Calculated properties

Task: estimate the OFR2 result for tetragonal intermetallic MoZn2Al [#123].
Answer: cell volume per atom 14.1 Å³ per atom